First-principles data

yttrium hafnium nitride (Y<sub>3</sub>Hf<sub>4</sub>N<sub>8</sub>) (R-3m, rhombohedral) by r²SCAN → crystal density 9.32 g cm⁻³, ΔE vs. competing phases 100 meV/atom, cohesive energy per atom 6.94 eV per atom, electronic density of states at the Fermi level N(E<sub>F</sub>) 0.07 per eV per atom
lanthanum molybdenum oxide (LaMoO<sub>4</sub>) (Cmc2<sub>1</sub>, orthorhombic) by r²SCAN → crystal density 6.22 g cm⁻³, ΔE vs. competing phases 26 meV/atom, cohesive energy per atom 6.37 eV per atom, electronic density of states at the Fermi level N(E<sub>F</sub>) 0.22 per eV per atom
potassium calcium tin selenide (K<sub>2</sub>CaSnSe<sub>4</sub>) (I-42m, tetragonal) by r2SCAN+rVV10 → crystal density 4.00 g cm⁻³, ΔE vs. competing phases 32 meV/atom, cohesive energy per atom 3.63 eV per atom
Pb<sub>2</sub>P<sub>2</sub>S<sub>6</sub> (P2<sub>1</sub>/c, monoclinic) by r²SCAN → crystal density 4.65 g cm⁻³, ΔE vs. competing phases -50 meV/atom, cohesive energy per atom 3.56 eV per atom [observed: density 4.79 g/cm³ (monoclinic, single crystal, X-ray)]
Zr2Ni12P7 (P-6) by r²SCAN → crystal density 7.42 g cm⁻³, ΔE vs. competing phases 1 meV/atom, cohesive energy per atom 5.11 eV per atom, electronic density of states at the Fermi level N(E<sub>F</sub>) 0.35 per eV per atom
platinum boride (Pt<sub>2</sub>B) (P6<sub>3</sub>/mmc, hexagonal) by r²SCAN → crystal density 17.41 g cm⁻³, ΔE vs. competing phases 65 meV/atom, cohesive energy per atom 6.07 eV per atom, electronic density of states at the Fermi level N(E<sub>F</sub>) 0.62 per eV per atom
SbSe2 (C2/m) by r2SCAN+rVV10 → crystal density 5.80 g cm⁻³, ΔE vs. competing phases 17 meV/atom, cohesive energy per atom 2.96 eV per atom
hafnium nitride (Hf<sub>3</sub>N) (R-3m, rhombohedral) by r²SCAN → crystal density 13.25 g cm⁻³, ΔE vs. competing phases 79 meV/atom, cohesive energy per atom 6.94 eV per atom, electronic density of states at the Fermi level N(E<sub>F</sub>) 0.83 per eV per atom
lithium thallium zinc sulfide (LiTlZn<sub>2</sub>S<sub>4</sub>) (I-42m, tetragonal) by r2SCAN+rVV10 → crystal density 4.63 g cm⁻³, ΔE vs. competing phases 6 meV/atom, cohesive energy per atom 3.31 eV per atom
La2Y5Hf6N15 (Cm) by r²SCAN → crystal density 8.59 g cm⁻³, ΔE vs. competing phases 26 meV/atom
xifengite (Fe<sub>5</sub>Si<sub>3</sub>) by r²SCAN → crystal density 6.61 g cm⁻³, ΔE vs. competing phases -2 meV/atom, cohesive energy per atom 4.91 eV per atom, electronic density of states at the Fermi level N(E<sub>F</sub>) 0.56 per eV per atom [observed: density 6.55 g/cm³ (hexagonal)]
LiCaYMgS<sub>4</sub> (P2/m, monoclinic) by r2SCAN+rVV10 → crystal density 2.98 g cm⁻³, ΔE vs. competing phases 17 meV/atom, cohesive energy per atom 4.88 eV per atom